Computed values

## alpha-Al₂O₃, P at an interstitial site, net charge -1 e
GGA-PBEsol results
shortest P–O interatomic distance: 1.65 Å
k_stretch(P–O) for the nearest O: 25.7 eV/Å²
shortest P–Al interatomic distance: 2.10 Å
k_stretch(P–Al) for the nearest Al: 20.2 eV/Å²
2nd shortest P-Al interatomic distance around P: 2.21 Å
bond-stretching force constant between phosphorus and its 2nd closest aluminum atom: 10.3 eV/Å²

## one Hf atom on substrate-free monolayer 1H-WSe₂ with a W-centred vacancy including three of its first-shell Se atoms (cut from the top face)
HSE06+rVV10 on r2SCAN+rVV10 geometries results
remark: the same calculation in r2SCAN+rVV10 missed its lab check
E_sheet + E_free atom − E_sheet+atom at the most stable site: 8.61 eV
energy relative to an adatom on the pristine sheet at its deepest site: -6.96 eV

## gaseous W(C2Me2)(CO)5⁺, doublet, cation of: (2-butyne)pentacarbonyltungsten
ωB97X-D3(BJ) results
zero-point energy: 3.482 eV

## 2H-WS₂:Cl (P63/mmc, [Cl] = 5.7×10²⁰ cm⁻³, 1.56% of S sites), bulk layered material, dopants in the neutral charge state, periodically repeated, pristine-host r2SCAN+rVV10 cell, Cs (m) point symmetry at the dopant site, without SOC
LAK on r2SCAN+rVV10 geometries results
remark: not checked against measurements; another form is close in energy, and other methods may prefer it
EC at 0.25 of K→H minus E_CBM (undoped host): 0.163 eV
change on doping of the conduction-band valley energy at 0.25 from K to H relative to EC: 0.035 eV

## p(2×2) buckled-dimer reconstruction of clean Si(100), band of the Si-Si stretch of Si bonded to three C and Si (mixed with the motion of the slab's own bonds; one mode per cell) at the reacting site after the step SiMe3Cl → SiMe3* + Cl*, simulation cell of 1.2 nm²
r2SCAN+rVV10 results
remark: the product may have lower forms
proportion of the band due to the named motion: 55 %

## wurtzite AlN [P63mc], S on N's site next to Ti on Al's site, charge +1, spin 1/2, about Cs symmetry, nucleus: N with 3 Al at 1.86 to 1.88 Å and 1 Ti at 1.99 Å, 1.99 Å from the atom with the most spin, mean of 2 alike
DD-PBE0 on HSE06 geometries results
isotropic hyperfine parameter A_iso of ¹⁴N: -2.07 MHz
¹⁴N anisotropic hyperfine constant b (A∥ = a + 2b): 1.45 MHz
CQ(¹⁴N): -0.71 MHz
spin density integrated over the atom's Voronoi cell: 0.027 electrons

## reactant complex of the gas-phase ligand exchange MoO2(acac)2 + Zn(C2H5)2 → MoO2(C2H5)(acac) + Zn(C2H5)(acac), singlet; acac: acetylacetonate
PBE0-D3(BJ)//ωB97X-D3(BJ) results
remark: not checked against measurements
H_rel (298 K, separated reactants as zero): -52.4 kJ/mol

## aqueous H₂O₂ + NH₃ oxidation of the Si–H bond of Si(OH)–H on the edge of a Si₁₀ cage (H-capped cluster model of Si(100)), 3 extra waters included explicitly, relative to the preassociated etchant at 1 M, multistep oxidation path
PBE0-D3(BJ)/SMD//B3LYP-D4 results
remark: this method missed its lab check
activation free energy at 25 °C (largest rise from the reactants or any earlier minimum): 66.1 kJ/mol
log10(k_Eyring/s⁻¹) per bond at 25 °C with 1 mol/L pre-associated etchant: 1.2

## a shorted capacitor of wurtzite Al0.67Sc0.33N (0001) between Pt(111) electrodes, 8 cation planes thick, ordered alloy with zigzag chains of the rarer cation, fcc Pt strained to fit the film, abrupt single-domain model, with Mo in place of the metal of the electrode's first plane at its top interface
PBEsol with a finer k-mesh on r2SCAN+rVV10 geometries results
remark: not checked against measurements; an electrode reconstructed
ΔE (Pup state minus P_down state): 2.39 J/m^2

## amorphous phase of In-Ga-Zn-O with 1:1:2 cation stoichiometry, O atom (bonded to 2 In and 2 Zn; 3.06 Å from the defect) at interstitial H (charge -1; as H on metal; nearest metals Zn at 1.7 Å, Zn at 1.8 Å, Zn at 2.8 Å, Zn at 3.0 Å and In at 3.0 Å)
HSE06 on r2SCAN geometries results
remark: such values missed their lab check; a learned potential made the glass; usually not the lowest form at this charge
¹⁷O NMR quadrupolar coupling parameter C_Q: -2.39 MHz

## SiICH₃(ads) on HfSi(210) (Si-term., b < c < a)
r2SCAN+rVV10//rev-vdW-DF2 results
remark: the same calculation in rev-vdW-DF2 missed its lab check
formation energy w.r.t. CH₄(g) + SiH₄(g) + HI(g) + H₂(g): -1.75 eV

## a shorted capacitor of wurtzite AlN (0001) between Al(111) electrodes, 8 cation planes thick, fcc Al strained to fit the film, abrupt single-domain model, polarized from bottom to top, with one N vacancy in the layer of cation plane 6 from the bottom, one per 58 Å², neutral cell, planes counted from the interface that the polarization points away from
r2SCAN+rVV10 results
remark: not checked against measurements; an electrode reconstructed
mean net Bader charge on the cations of cation layer 7: 2.39 e
mean net Bader charge on the cations of cation layer 8: 2.04 e

## amorphous HfOF2, reaction HfI* + F* + HI(g) → HfI2* + HF(g) at a top Hf atom (originally bonded to 6 F), 1.39 nm² cell
rev-vdW-DF2//r2SCAN+rVV10 results
remark: not checked against measurements; a state may be metastable; one site of one small amorphous model
reaction energy ΔE for taking up the ligand: 0.56 eV

## adsorbed Ni monomer on compressively strained W(110) (1.5%, biaxial)
r2SCAN+rVV10 results
nearest W neighbor distance in the transition-state geometry of the most favorable hop: 2.34 Å
height above the topmost atom of the clean surface at the saddle point of the lowest-barrier hop: 1.88 Å
Bader charge at the transition state of the lowest-barrier hop: -0.30 e
magnitude of the Hirshfeld atomic spin population N↑ − N↓ of the adatom at the easiest hop's saddle point: 0.00 Bohr magnetons

## amorphous Si3N4 with 4.3 F and 4.3 NH per nm², O atom (bonded to N of the surface) of reacted O3 (split into O (on N) and O2 (on Si)), coverage 0.86 per nm²
HSE06 ΔSCF on r2SCAN+rVV10 geometries results
remark: not checked against measurements; one small patch, and a learned potential made the glass; the surface is metastable, as it has a lower form; other products may be lower; less sure, as electrons probably drifted into a level that the hole pulls down
O 1s binding energy shift relative to O bonded to O in gas-phase O₃: -3.96 eV

## gaseous TaO(OH)(OtBu)2, name: bis(tert-butoxo)(hydroxo)oxotantalum
ωB97X-D3(BJ) results
length of the shortest bond between central Ta and ligand O: 1.728 Å
maximum Ta–O distance (central atom to ligand): 1.923 Å
min ∠O-Ta-O: 109 deg
largest O–Ta–O bond angle: 110 deg

## orthorhombic Ni₂Si [Pnma, no. 62], Cl hopping between interstitial positions
r2SCAN+rVV10 on rescaled r2SCAN geometries results
remark: not checked against measurements; the small cell strains the interstitial, raising its energy; the small cell strains the saddle, raising its energy; an unconverged hop may be higher
classical energy barrier to three-dimensional migration (no ZPE): 0.84 eV
migration energy Em for three-dimensional diffusion including r2SCAN ZPE: 0.84 eV

## m-HfO₂, pair made of substitutional Si on the Hf site and substitutional Si on the Hf site, total magnetic moment 0 μB for q = 0 and 1 μB for q = -1
r²SCAN results
remark: one charge is never the lowest (negative U); one vibration describes it poorly; from an extrapolated curve; such values missed their lab check
Huang–Rhys factor in charge state -1, starting from the geometry of charge state 0: 66

## zinc-blende InP [F-43m], Be on In's site next to N on P's site, in its lowest form at each charge
HSE06 results
remark: the pair may not be bound
ε(+2/-1) − E_VBM at ΔV/V = -1.5% (hydrostatic): 0.003 eV
ε(+2/-1) − E_VBM at ΔV/V = +1.5% (hydrostatic): 0.295 eV
defect level (+2/-1) above Ev with +2% biaxial strain in the (001) plane, in the energetically preferred orientation: 0.231 eV
ε(+2/-1) − E_VBM for the lowest-energy orientation under [110] uniaxial stress at -1% strain: 0.069 eV
ε(+2/-1) − E_VBM for the lowest-energy orientation under [110] uniaxial stress at +1% strain: 0.170 eV

## melt-quenched amorphous InGaZnO₄ (quench rate 270 K/ps), O atom (bonded to 3 Ga; 3.42 Å from the defect) at an O vacancy (charge +2; the missing O was bonded to 1 In and 2 Ga; nearest metals Ga at 2.0 Å, In at 2.1 Å, In at 2.8 Å, Ga at 3.0 Å and Ga at 3.1 Å)
HSE06 on r2SCAN geometries results
remark: such values missed their lab check; a learned potential made the glass
¹⁷O NMR quadrupolar coupling parameter C_Q: 6.81 MHz

## first-order saddle point on the gas-phase protolysis pathway from WBr₃I₂ + HI to WBr₂I₃ + HBr, via the spin-doublet route
ωB97X-D3(BJ) results
d(H–Br) of the forming bond: 1.77 Å
forming-bond H-Br Mayer BO: 0.37

## a-Ga-Zn-O (cation ratio Ga:Zn = 2:1), Ga atom (bonded to 4 O; 2.55 Å from the defect) at interstitial H (charge -1; as H on metal; nearest metals Ga at 1.6 Å, Ga at 2.5 Å, Ga at 2.9 Å, Ga at 3.0 Å and Ga at 3.2 Å)
r²SCAN results
remark: such values missed their lab check; a learned potential made the glass; usually not the lowest form at this charge
quadrupole interaction constant C_Q of the ⁷¹Ga nucleus: -17.6 MHz
EFG tensor asymmetry: 0.71

## bare Au(111), ordered monolayer of the carboxylic acid C7H6O2 (R-COOH → RCOO* + ½ H2, R = phenyl), 3.92 molecules per nm², 2 per cell
rev-vdW-DF2 results
remark: this kind of calculation missed its lab check; without the herringbone reconstruction
molecular layer thickness, taken as the vertical distance from the uncoated surface's top atom to the layer's top atom, H not counted: 6.9 Å

## reaction Ru(acac)2(CO)2(g) → Ru(s) + 6 CH2CO(g) + H2(g), acac: acetylacetonate
ωB97M-V with measured sublimation enthalpies results
remark: this method missed its lab check
ΔH_298K for the reaction: 7.70 eV

## one Cl atom on suspended graphene containing a double vacancy with its 4 rim C atoms replaced by O
transition-state theory on RPBE-D3(0) on r2SCAN+rVV10 geometries results
remark: not checked against measurements; bonds of the sheet break open; the atom probably desorbs more easily than it passes; rough, by a factor of ten or more; no tunnelling
base-10 logarithm of the through-sheet barrier-crossing rate in s⁻¹ (from the landing position, 25 °C): -26.7
base-10 logarithm of the through-sheet barrier-crossing rate in s⁻¹ (from the landing position, 400 °C): -5.1

## cyclo-CH₂CH₂CH₂CHCH adsorbed on Pt(111)
rev-vdW-DF2 results
nearest surface Pt distance from adsorbate C: 2.12 Å
longest intra-adsorbate C-C bond length: 1.53 Å

## reaction Al(CH3)3* → Al(CH3)2* + CH3* on Al/Sc-terminated Al3Sc(111) precovered with 2.5 (MeCp) per nm², A = 2.03 nm²
r2SCAN+rVV10//rev-vdW-DF2 results
remark: the same calculation in rev-vdW-DF2 missed its lab check on clean surfaces' barriers; the surface itself rearranges; the layer rearranges into a higher form than its reference, and a lower one may exist; may include a further rebuilding of the surface; any barrier to entering the layer is left out
apparent activation energy relative to the gas-phase reactant: -0.30 eV

## bare (010) surface of NiSi (space group Pnma, b < a and b < c), N atom (bonded to H, C and Si) of intact adsorbed SiH2(NHtBu)2, at a coverage of 0.44/nm²
r2SCAN on r2SCAN+rVV10 geometries results
remark: the thin slab distorts; the surface is metastable, as it has a lower form
N Bader charge (ground state): -1.61 e
net Bader charge of the core-ionized nitrogen atom, core-hole charge included: -1.39 e
Bader electrons gained by the adsorbate upon core-hole creation (overestimates the charge transfer): 0.51

## cubic MgZn₃Se₄ [P4̄3m, no. 215], substitutional Te on the Se site, ordered phase of the alloy
HSE06 results
remark: a further charge may be stable
only stable charge state q: 0.00 e

## gaseous SnCl2(py), name: dichloro(pyridine)tin
binary-encounter-Bethe (BEB) theory on G0W0 levels//ωB97X-D3(BJ) results
remark: not checked against measurements
total electron impact ionisation cross-section at 10 eV: 0.275 Å²
total electron impact ionisation cross-section at 12 eV: 1.69 Å²
total electron impact ionisation cross-section at 15 eV: 5.09 Å²
total electron impact ionisation cross-section at 20 eV: 10.6 Å²
total electron impact ionisation cross-section at 30 eV: 18.2 Å²
total electron impact ionisation cross-section at 50 eV: 23.8 Å²

## tetragonal Al₂SbAs [P4̄m2, no. 115], substitutional P on the As site, ordered phase of the alloy
r2SCAN+rVV10 with HSE06 band edges results
only stable charge state q: 0.00 e

## gas-phase ion-pair formation e⁻ + YCl3(PMe3) → YCl2(PMe3)⁺ + Cl⁻ + e⁻
B2GP-PLYP-D3(BJ)//ωB97X-D3(BJ) results
remark: not checked against measurements
thermodynamic energy threshold E_thr at 0 K: 7.49 eV